First-principles data

Formula	Space group	Theory	Result
K2Cu(SeO3)2	C2/m	r²SCAN+U	O 2p orbital occupancy per atom 5.0; occupied O 2p band centre relative to the VBM -2.43 eV
Ca6PdSb2	P-62m	r²SCAN+rVV10	net magnetization 0.1 μ_B/atom